Crystal, Space group, Case, Method, Remark, Result
Mg3BN3, P4/mmm, -1% uniaxial strain along [001], DFT (PBEsol), without LO-TO splitting, top zone-centre optical mode 1752 cm-1
monoclinic CdSnSiO5, C2/c, at p = 4 GPa, DFT (PBEsol), -, volume 11.8 Å^3/atom
orthorhombic Au2Sn, Cmc2_1, -, DFT (r2SCAN), -, formation energy -0.03 eV/atom
hexagonal aluminum diboride, P6/mmm, -1% axial strain in the [0001] direction, MACE-MPA-0 (machine-learned potential), -, lowest q = 0 optical phonon frequency ν_opt (minus sign if imaginary) 247.4 cm-1
SnCdHg3S5, R3m, -, hybrid DFT (HSE06), -, calculated band-gap energy 0.96 eV
Rb2MgCdF6, Fm-3m, -, DFT (r2SCAN), -, calculated density 4.643 g/cc; average distance from each atom to its closest neighbor 2.215 angstrom; a-axis lattice constant 8.449 angstrom; average distance from the Cd site to its 6 nearest neighbors 2.234 angstrom
tetragonal Zr2TiAu, P4/mmm, ε_biax = +1.6% in the (100) plane, MS2, -, electronic DOS in a window of about ±0.2 eV centered on the Fermi energy 0.877 states/eV per atom
Mg2HgZn2O5, R3m, at 12 GPa, DFT (r2SCAN), -, calculated min. direct gap 0.293 eV